Simulation summary

PBEsol on HSE06 geometries run on low quartz (SiO2), complex of arsenic incorporated on the silicon sublattice and a fluorine interstitial, charge +1, spin 1/2, about C1 symmetry, nucleus: F with 1 O at 1.93 Å, part of the defect and with the most spin finished: net spin within the atom's Voronoi cell = 0.471 electrons
r2SCAN on HSE06 geometries run on diamond cubic Si (space group Fd-3m), Zn on Si's site next to Zn on Si's site, charge 0, spin 1, about D3d symmetry, nucleus: Si with 4 Si at 2.35 to 2.36 Å, 5.87 Å from the atom with the most spin, mean of 12 alike (remark: the ground state is unsure; probably depends on the cell's size) finished: net spin within the atom's Voronoi cell = 0.007 electrons
PBEsol on HSE06 geometries run on monoclinic HfO2 (space group P2_1/c), complex of fluorine incorporated on the oxygen sublattice and a nitrogen interstitial, charge +1, spin 1/2, on the O site with 3 Hf at a mean 2.08 Å, about C1 symmetry, nucleus: Hf with 7 O at 2.04 to 2.31 Å and 1 N at 2.78 Å, 2.78 Å from the atom with the most spin (remark: this charge is never the stable one) finished: net spin within the atom's Voronoi cell = 0.007 electrons
DD-PBE0 on HSE06 geometries run on 3C-SiC (space group F-43m), vacancy of C next to a vacancy of Si, 3C polytype, charge +1, spin 3/2, about C3v symmetry, nucleus: Si with 4 C at 1.88 to 1.89 Å, 4.61 Å from the atom with the most spin, mean of 6 alike (remark: a state with opposed spins is lower; not HSE06's ground state) finished: net spin within the atom's Voronoi cell = 0.007 electrons
DD-PBE0 on HSE06 geometries run on β-Si3N4 (space group P63/m), Cr on Si's site, charge -2, spin 2, about Cs symmetry, nucleus: Si with 4 N at 1.64 to 1.76 Å, 2.93 Å from the atom with the most spin, mean of 2 alike finished: net spin within the atom's Voronoi cell = 0.029 electrons
DD-PBE0 on HSE06 geometries run on HfZrO4 (space group Pc), vacancy of O, polar orthorhombic phase, Hf and Zr in alternate (001) planes, charge -1, spin 1/2, on the O site with 2 Hf and 2 Zr at a mean 2.19 Å, about C1 symmetry, nucleus: Hf with 6 O at 2.05 to 2.21 Å, 3.26 Å from the atom with the most spin finished: net spin within the atom's Voronoi cell = 0.069 electrons
HSE run on zinc-blende Si0.5Ge0.5, complex of boron incorporated on the silicon sublattice and a silicon vacancy defect, an ordered alloy, charge -1, spin 1, about Cs symmetry, nucleus: Si with 4 Ge at 2.40 to 2.41 Å, 6.19 Å from the atom with the most spin, mean of 2 alike finished: net spin within the atom's Voronoi cell = 0.017 electrons, integrated s spin density inside the atomic PAW sphere = 0.001 electrons, integrated p spin density inside the atomic PAW sphere = 0.007 electrons